First-principles data

When a surface Zr atom (bonded to 6 O, and to C and F of the adsorbate; 1.3 Å below the adsorbate-free surface's top heavy atom) beside intact adsorbed hexafluorobutadiene on bare m-ZrO<sub>2</sub>(-111) surface (surface coverage 0.75 nm⁻²) is calculated with PBEsol ΔSCF on r2SCAN+rVV10 geometries (remark: its lab check passed, but had no case like this; its calibration, in a metal, may not carry over; at best metastable, as a reacted form is lower; less sure for a transition metal in a compound), the Zr 3d5/2 core ionization energy (relative to the vacuum level of the surface with no adsorbate, calibrated using one experimental peak) is 186.14 eV. When a Zr atom (bonded to 4 Cl, and to 3 O of the surface) of intact adsorbed ZrCl4 on TiO<sub>2</sub>(101) (anatase, clean surface) (surface coverage 0.86 nm⁻²) is calculated with r2SCAN ΔSCF on r2SCAN+rVV10 geometries (remark: its lab check passed, but had no case like this; its calibration, in a metal, may not carry over; less sure for a transition metal in a compound), the Zr 3d5/2 core ionization energy (relative to the vacuum level of the surface with no adsorbate, calibrated using one experimental peak) is 187.64 eV. When a Zr atom (bonded to 4 N, and to Ni and Si of the surface) of intact adsorbed Zr(NEtMe)4 on bare (010) surface of NiSi (space group Pnma, b < a and b < c) (surface coverage 0.44 nm⁻²) is calculated with RPBE ΔSCF on r2SCAN+rVV10 geometries (remark: its lab check passed, but had no case like this; the thin slab distorts; the surface is metastable, as it has a lower form; partly dissociated, with a bond stretched by over 18%; its calibration, in a metal, may not carry over; less sure for a transition metal in a compound), the Zr 3d5/2 core-level binding energy relative to E<sub>F</sub> (calibrated against one experimental peak) is 180.50 eV. We ran HSE06 ΔSCF on r2SCAN+rVV10 geometries on a Zr atom (in a molecule with no bond to the surface; bonded to 3 N and 5 C) of intact adsorbed ZrCp(NMe2)3 on (0001) surface of β-Si<sub>3</sub>N<sub>4</sub> with NH<sub>2</sub> and NH coverages of 6.0 and 6.0 nm⁻² (surface coverage 0.67 nm⁻²) (remark: its lab check passed, but had no case like this; its calibration, in a metal, may not carry over; less sure for a transition metal in a compound) and found that its Zr 3d5/2 core ionization energy (relative to the vacuum level of the surface with no adsorbate, calibrated using one experimental peak) is 184.86 eV. When a Zr atom (bonded to 4 N, and to Cu of the surface) of intact adsorbed Zr(NMe2)4 on bare Cu(111) surface (surface coverage 0.67 nm⁻²) is calculated with r2SCAN ΔSCF on r2SCAN+rVV10 geometries (remark: its lab check passed, but had no case like this; its calibration, in a metal, may not carry over; less sure for a transition metal in a compound), the Zr 3d5/2 core-level binding energy relative to E<sub>F</sub> (calibrated against one experimental peak) is 180.40 eV. We ran r2SCAN ΔSCF on r2SCAN+rVV10 geometries on a Zr atom (in C4H13N2OZr; bonded to O and 2 N, and to 2 O of the surface) of the adsorbed product of the step O-Zr(NMe2)3* + H2O → O-Zr(NMe2)2(OH)* + HNMe2 (earlier: Zr(NMe2)4 binds at O-H and loses NMe2 as HNMe2) on amorphous InGaZnO<sub>4</sub> surface at a coverage of 6.9 OH per nm² (surface coverage 0.86 nm⁻²) (remark: its lab check passed, but had no case like this; one small patch, and a learned potential made the glass; the surface is metastable, as it has a lower form; its calibration, in a metal, may not carry over; the product may have lower forms; less sure for a transition metal in a compound) and found that its Zr 3d5/2 core ionization energy (relative to the vacuum level of the surface with no adsorbate, calibrated using one experimental peak) is 185.91 eV.